Crystal; Symmetry; Case; Method; Remark; Result
tetragonal Ti2CrN3; I4/mmm; (001) in-plane biaxial strain of -2.25%; MACE-MPA-0 (machine-learned potential); -; "ΔE vs. the undeformed cell 20.43 meV atom⁻¹; average in-plane normal stress (+ tensile, − compressive) -17.37 GPa"
tetragonal La6FeCoSn2; I4mm; -; r²SCAN; -; D(E) averaged from about 0.2 eV below to about 0.2 eV above EF 0.599 states/eV per atom
orthorhombic Rb2Pt3S4; Fmmm; -; GGA-PBEsol; -; first-shell Rb bond distance (max.) 4.477 Å
tetragonal Na2SnBrI3; I4mm; external pressure of 3 GPa; r²SCAN; doubtful: the k-mesh, or the interpolation on it, may be too coarse; mh* (harmonic average over directions) 0.070 m_0
rhombohedral WRu4NiAl2; R-3m; (10-10) in-plane biaxial strain of -2.4%; PBEsol+DMFT; -; "largest local d moment surviving at long times in the paramagnet 0.218 μ_B; highest instantaneous on-site magnetic moment of the d electrons 1.460 μ_B; m*/m_band 1.331"
orthorhombic Pt5Cu; Cmmm; -; GGA-PBEsol; -; cell volume per atom 14 Å3/atom
trigonal MoW2S8; P-3m1; -; rev-vdW-DF2; -; "D_calc 4.960 g/cc; mean nearest-neighbor separation 2.214 Å; cell parameter a 7.126 Å; unit-cell edge length c 5.482 Å; average distance from the Mo site to its 6 nearest neighbors 2.379 Å"
trigonal NiTi; P-3; +3.38% shear, axes [0001] and [1-100]; PET-OMAD-S (machine-learned potential); -; "ΔE vs. the undeformed cell 1.506 meV atom⁻¹; τ 1.103 GPa"
orthorhombic BaAg2SiSe2Te2; Fmm2; under uniaxial strain of +1% in the [001] direction; HSE; -; "first-shell Si bond distance (max.) 2.512 Å; average strain perpendicular to the loading direction -0.277 %"
triclinic C8H6ClN; P-1; -; PET-OMAD-S+D3(BJ) (machine-learned potential); -; cell volume per atom 11 Å3/atom
Sr2Nb2O7; Cmc21; -; GGA-PBEsol; -; mh* (harmonic average over directions) 1.849 m_0
tetragonal Y2IrZn; P4/mmm; -; AM05; -; enthalpy of formation -0.6 eV atom⁻¹
cubic Pu4BiP3; Pm-3m; -; HSE; -; "D(E) averaged from about 0.2 eV below to about 0.2 eV above EF 0.426 states/eV per atom; spin polarization P close to the Fermi level 92.49 %; largest on-site spin moment 4.871 μ_B"
rhombohedral Pd3Ni3Ag2AuSn6; R3; (10-10) in-plane biaxial strain of +1%; r²SCAN; -; "D(E) averaged from about 0.4 eV below to about 0.4 eV above EF 0.337 states/eV per atom; ΔE vs. the undeformed cell 1.923 meV atom⁻¹; average in-plane normal stress (+ tensile, − compressive) 1.687 GPa"
BaAs2Nb2O9; I4/mmm; -; r²SCAN+D3(BJ); -; median optical transition energy 6.005 eV
tetragonal CoGaGe; P4/nmm; -; GGA-PBEsol; -; enthalpy of formation -0.3 eV atom⁻¹